Crystal	Case	Theory	Remark	Result
bare Cu(111)	P atom (bonded to 4 Cu of the surface) of reacted PCl3 (split into P (on Cu) and 3 × Cl (on Cu)), coverage 1.14 per nm²	PBEsol ΔSCF on r²SCAN+rVV10 geometries	its lab check passed, but had no case like this; other products may be lower	core-level P 2p3/2 binding energy (from the Fermi level, calibrated to one measured line) 128.07 eV
gaseous trimethyl(trimethylphosphine)gold (AuMe3(PMe3))	P atom (bonded to 3 C and Au), isolated gas-phase molecule	RPBE ΔSCF on r²SCAN+rVV10 geometries	its lab check passed, but lacked some of these elements	core-level P 2p3/2 binding energy (from the vacuum level, calibrated to one measured line) 136.76 eV; core-level P 2p3/2 binding-energy shift (relative to P bonded to 3 H in gaseous PH3) -0.28 eV